WC run on HgCd4Mg3Se8 (Pm) (remark: doubtful: it includes the strain energy of another functional's geometry) finished: E_form = -0.75 eV/atom
MACE-MPA-0 (machine-learned potential) run on RuTa2CN2 (Cm) finished: E_form = -0.44 eV/atom